Within rev-vdW-DF2, trigonal Hf5S2Se6Te2 (P3m1) is found to have an electronic DOS in a window of about ±0.4 eV centered on the Fermi energy of 0.217 states/eV per atom.
Within SevenNet-0 (machine-learned potential), trigonal TaNbSi3C5 (P3m1) (+1% [1-100] uniaxial strain) is found to have a cell volume per atom of 11.9 Å³ per atom.
Within LDA, tetragonal U2RuC2 (I4/mmm) is found to have an enthalpy of formation of -0.15 eV/atom.
monoclinic C4S6 (P2_1/c) was studied in MGGAC, where its hole conductivity effective mass (directional harmonic mean) equals 2.043 m0.
tetragonal TiMn2Al (P4/mmm) was studied in PBEsol, where its cell volume per atom equals 12.7 Å³ per atom.
Within PBEsol+DMFT, trigonal CrMoP2 (P-3m1) is found to have a largest long-lived d-shell local moment in the paramagnetic state of 0.424 μ_B, a largest instantaneous d-shell magnetic moment of 1.971 μ_B and a quasiparticle mass renormalization of 1.325.
triclinic Cu2InAlS2Se2 (P1) (under 6 GPa pressure) was studied in SCAN0, where its theoretical minimum direct band gap equals 2.953 eV.
monoclinic HfTa2W8 (C2/m) (+0.75% [001] uniaxial strain) was studied in PET-OMat-S (machine-learned potential), where its cell volume per atom equals 16.9 Å³ per atom.
monoclinic Ga4Al2N5As (Cm) was studied in PBEsol, where its theoretical bandgap equals 0.00 eV.
Within PBEsol, rhombohedral Hf2V3Rh (R-3m) is found to have a cell volume per atom of 15.7 Å³ per atom.
HfSn2PtSe8 (P3m1) was studied in r²SCAN0, where its theoretical minimum direct band gap equals 2.477 eV.
AgZnAsO4 (I-4) was studied in HSE06, where its enthalpy of formation equals -1.19 eV/atom.